Computed values

crystal & symmetry & method & result \\
\hline
ordered Mg$_{0.5}$Zn$_{1.5}$Rh & P2$_1$/m, No. 11 & DFT-r2SCAN & ⟨q$_{Bader}$⟩(Mg) 1.59 e; ⟨q$_{Bader}$⟩(Rh) -0.99 e; ⟨q$_{Bader}$⟩(Zn) 0.13 e \\
C$_8$H$_{21}$Cl$_2$NOPdS$_2$ & P$\bar{1}$, No. 2 & r2SCAN+rVV10 & ⟨q$_{Bader}$⟩(N) -1.05 e; ⟨q$_{Bader}$⟩(H) 0.13 e; ⟨q$_{Bader}$⟩(Pd) 0.52 e; ⟨q$_{Bader}$⟩(C) 0.01 e; ⟨q$_{Bader}$⟩(O) -1.23 e; ⟨q$_{Bader}$⟩(S) 0.09 e \\
Cr$_2$IrRu$_5$ & Amm2, No. 38 & DFT-r2SCAN & ⟨q$_{Bader}$⟩(Cr) 0.92 e; ⟨q$_{Bader}$⟩(Ru) -0.22 e; ⟨q$_{Bader}$⟩(Ir) -0.75 e \\
AuRh$_2$Zr & P4/mmm, No. 123 & DFT-r2SCAN & ⟨q$_{Bader}$⟩(Zr) 1.80 e; ⟨q$_{Bader}$⟩(Rh) -0.53 e; ⟨q$_{Bader}$⟩(Au) -0.74 e \\
Cu$_2$Na$_2$SeTe & P$\bar{6}$m2, No. 187 & DFT-r2SCAN & ⟨q$_{Bader}$⟩(Na) 0.86 e; ⟨q$_{Bader}$⟩(Cu) 0.11 e; ⟨q$_{Bader}$⟩(Te) -0.85 e; ⟨q$_{Bader}$⟩(Se) -1.08 e \\
GaIn$_2$Mg$_8$ & Immm, No. 71 & DFT-r2SCAN & ⟨q$_{Bader}$⟩(Mg) 1.32 e; ⟨q$_{Bader}$⟩(In) -3.55 e; ⟨q$_{Bader}$⟩(Ga) -3.42 e \\
Sr4Mg3 & I4/mmm & DFT-r2SCAN & ⟨q$_{Bader}$⟩(Sr) 0.91 e; ⟨q$_{Bader}$⟩(Mg) -1.21 e \\
Co$_3$O$_{12}$P$_3$Sr & Imma, No. 74 & r2SCAN+U & ⟨q$_{Bader}$⟩(Sr) 1.72 e; ⟨q$_{Bader}$⟩(Co) 1.60 e; ⟨q$_{Bader}$⟩(P) 3.86 e; ⟨q$_{Bader}$⟩(O) -1.51 e \\
Au$_2$Na$_2$SSe & Amm2, No. 38 & DFT-r2SCAN & ⟨q$_{Bader}$⟩(Na) 0.87 e; ⟨q$_{Bader}$⟩(Au) -0.15 e; ⟨q$_{Bader}$⟩(Se) -0.67 e; ⟨q$_{Bader}$⟩(S) -0.76 e \\
cadmium metavanadate & C2/m, No. 12 & DFT-r2SCAN & ⟨q$_{Bader}$⟩(Cd) 1.46 e; ⟨q$_{Bader}$⟩(V) 2.31 e; ⟨q$_{Bader}$⟩(O) -1.01 e \\
La$_2$MgZn$_2$ & Cmmm, No. 65 & DFT-r2SCAN & ⟨q$_{Bader}$⟩(La) 1.04 e; ⟨q$_{Bader}$⟩(Mg) 0.02 e; ⟨q$_{Bader}$⟩(Zn) -1.05 e \\
potassium germanium tribromide & Pna2$_1$, No. 33 & r2SCAN+rVV10 & ⟨q$_{Bader}$⟩(K) 0.86 e; ⟨q$_{Bader}$⟩(Ge) 0.98 e; ⟨q$_{Bader}$⟩(Br) -0.61 e \\
Cl$_6$NaThTl & P$\bar{3}$1c, No. 163 & r2SCAN+rVV10 & ⟨q$_{Bader}$⟩(Na) 0.88 e; ⟨q$_{Bader}$⟩(Tl) 0.80 e; ⟨q$_{Bader}$⟩(Th) 2.62 e; ⟨q$_{Bader}$⟩(Cl) -0.72 e \\
Na9GdGe4S12 & C2 & DFT-r2SCAN & ⟨q$_{Bader}$⟩(Na) 0.87 e; ⟨q$_{Bader}$⟩(Gd) 1.96 e; ⟨q$_{Bader}$⟩(Ge) 1.07 e; ⟨q$_{Bader}$⟩(S) -1.17 e \\
Ti2NiP2 & P63/mmc & DFT-r2SCAN & ⟨q$_{Bader}$⟩(Ti) 1.51 e; ⟨q$_{Bader}$⟩(Ni) -0.38 e; ⟨q$_{Bader}$⟩(P) -1.32 e \\
Co$_6$Ga$_5$Hf & Cmmm, No. 65 & DFT-r2SCAN & ⟨q$_{Bader}$⟩(Hf) 1.46 e; ⟨q$_{Bader}$⟩(Co) -0.42 e; ⟨q$_{Bader}$⟩(Ga) 0.22 e \\
AsC$_2$SiTa$_4$ & P$\bar{6}$m2, No. 187 & DFT-r2SCAN & ⟨q$_{Bader}$⟩(Ta) 1.55 e; ⟨q$_{Bader}$⟩(Si) -1.01 e; ⟨q$_{Bader}$⟩(C) -1.99 e; ⟨q$_{Bader}$⟩(As) -1.20 e \\
monoclinic Tl$_{2}$PbCeI$_{8}$ & P2/m & r2SCAN+rVV10 & ⟨q$_{Bader}$⟩(Tl) 0.60 e; ⟨q$_{Bader}$⟩(Pb) 1.03 e; ⟨q$_{Bader}$⟩(Ce) 1.85 e; ⟨q$_{Bader}$⟩(I) -0.51 e \\
C$_{12}$H$_{10}$Br$_3$N$_2$Sb & P$\bar{1}$, No. 2 & r2SCAN+rVV10 & ⟨q$_{Bader}$⟩(N) -1.36 e; ⟨q$_{Bader}$⟩(H) 0.09 e; ⟨q$_{Bader}$⟩(C) 0.16 e; ⟨q$_{Bader}$⟩(Sb) 1.53 e; ⟨q$_{Bader}$⟩(Br) -0.56 e \\
Ag$_5$B$_2$F$_{12}$ & P$\bar{1}$, No. 2 & DFT-r2SCAN & ⟨q$_{Bader}$⟩(Ag) 0.91 e; ⟨q$_{Bader}$⟩(B) 2.51 e; ⟨q$_{Bader}$⟩(F) -0.80 e \\
V4MoIr5 & P4/mmm & DFT-r2SCAN & ⟨q$_{Bader}$⟩(V) 1.22 e; ⟨q$_{Bader}$⟩(Mo) 0.85 e; ⟨q$_{Bader}$⟩(Ir) -1.15 e \\
Au$_6$Hf$_2$Zn & C2/m, No. 12 & DFT-r2SCAN & ⟨q$_{Bader}$⟩(Hf) 1.91 e; ⟨q$_{Bader}$⟩(Au) -0.74 e; ⟨q$_{Bader}$⟩(Zn) 0.61 e \\
BaSrAuN & Cmcm & r2SCAN+rVV10 & ⟨q$_{Bader}$⟩(Ba) 1.30 e; ⟨q$_{Bader}$⟩(Sr) 1.37 e; ⟨q$_{Bader}$⟩(Au) -0.81 e; ⟨q$_{Bader}$⟩(N) -1.86 e \\
Na$_2$Co(SeO$_4$)$_2$·2H$_2$O & P$\bar{1}$, No. 2 & r2SCAN+U & ⟨q$_{Bader}$⟩(Na) 0.91 e; ⟨q$_{Bader}$⟩(Co) 1.49 e; ⟨q$_{Bader}$⟩(H) 0.65 e; ⟨q$_{Bader}$⟩(Se) 2.96 e; ⟨q$_{Bader}$⟩(O) -1.18 e \\
BaGeZn & P$\bar{6}$m2, No. 187 & DFT-r2SCAN & ⟨q$_{Bader}$⟩(Ba) 1.26 e; ⟨q$_{Bader}$⟩(Zn) -0.11 e; ⟨q$_{Bader}$⟩(Ge) -1.14 e \\
AgCa & Pm$\bar{3}$m, No. 221 & DFT-r2SCAN & ⟨q$_{Bader}$⟩(Ca) 1.34 e; ⟨q$_{Bader}$⟩(Ag) -1.34 e \\
C$_6$H$_4$F$_8$N$_2$P$_4$ & P$\bar{1}$, No. 2 & r2SCAN+rVV10 & ⟨q$_{Bader}$⟩(C) 0.11 e; ⟨q$_{Bader}$⟩(H) 0.09 e; ⟨q$_{Bader}$⟩(P) 2.34 e; ⟨q$_{Bader}$⟩(N) -1.88 e; ⟨q$_{Bader}$⟩(F) -0.83 e \\
C$_{24}$H$_{48}$N$_2$O$_2$ & P$\bar{1}$, No. 2 & r2SCAN+rVV10 & ⟨q$_{Bader}$⟩(C) 0.07 e; ⟨q$_{Bader}$⟩(H) 0.04 e; ⟨q$_{Bader}$⟩(O) -0.69 e; ⟨q$_{Bader}$⟩(N) -1.11 e \\
C$_5$H$_6$AuCl$_2$N$_{11}$ & P$\bar{1}$, No. 2 & r2SCAN+rVV10 & ⟨q$_{Bader}$⟩(Au) 0.93 e; ⟨q$_{Bader}$⟩(C) 0.56 e; ⟨q$_{Bader}$⟩(N) -0.37 e; ⟨q$_{Bader}$⟩(H) 0.09 e; ⟨q$_{Bader}$⟩(Cl) -0.13 e \\
RuSSe & Fdd2, No. 43 & DFT-r2SCAN & ⟨q$_{Bader}$⟩(Ru) 0.56 e; ⟨q$_{Bader}$⟩(Se) -0.18 e; ⟨q$_{Bader}$⟩(S) -0.38 e \\
Cl$_2$HNa & R$\bar{3}$m, No. 166 & DFT-r2SCAN & ⟨q$_{Bader}$⟩(Na) 0.89 e; ⟨q$_{Bader}$⟩(H) 0.43 e; ⟨q$_{Bader}$⟩(Cl) -0.66 e \\
Co$_4$Nb$_2$Zn$_3$ & C2/m, No. 12 & DFT-r2SCAN & ⟨q$_{Bader}$⟩(Nb) 1.01 e; ⟨q$_{Bader}$⟩(Co) -0.45 e; ⟨q$_{Bader}$⟩(Zn) -0.07 e \\